Q: What does DFT-r2SCAN give for PbGa4S7 (space group Pc)?
A: The formation energy is -0.8 eV/atom.

Q: What does DFT-r2SCAN give for Y6Al2ON (space group Fm-3m)?
A: The formation energy is -1.3 eV/atom.

Q: What does DFT-r2SCAN give for hexagonal lanthanum chromium carbide (La12Cr5C15) (space group P-62m, No. 189)?
A: The formation energy is -0.3 eV/atom.

Q: What does DFT-r2SCAN give for monoclinic ScMgZn11 intermetallic (space group C2/m, No. 12)?
A: The formation energy is -0.1 eV/atom.